First-principles data

According to r²SCAN+rVV10, amorphous Si-B-Ge-O (cation ratio Si:B:Ge = 51:34:15) (remark: a learned potential made the glass; the cells have voids) has a ⟨Z*⟩ of B of 2.17 e, a ⟨Z*⟩ of Ge of 3.18 e, a ⟨Z*⟩ of O of -1.56 e and a ⟨Z*⟩ of Si of 3.23 e.